formula, functional, remark, log₁₀ of the forward rate constant kf (s⁻¹) at 200 °C, log₁₀ of the forward rate constant kf (s⁻¹) at 300 °C, log₁₀ of the forward rate constant kf (s⁻¹) at 400 °C, "lg(k_rev/s⁻¹) at 300 °C, site-normalised, unit coverages"
MoOF2* dissociation to MoOF* + F* at the (321) surface of molybdenum, harmonic transition-state theory on RPBE//rev-vdW-DF2, no saddle was found on the path, 12.2, 12.5, 12.7, 4.7